First-principles data

HSE06 hybrid DFT predicts that Sn on Hf's site next to interstitial Li in monoclinic HfO2 (P21/c) (net spin 1 μB at charge 0 and 0 μB at charge -1, in a metastable form at charge 0) (remark: one charge is never the lowest (negative U); the host also self-traps holes; such energies were too low in their lab check) has a vertical transition energy for radiative hole capture, initial charge state -1 of 2.85 eV and an E_opt (vertical), hole photoionization to the valence band from charge 0 of 5.15 eV.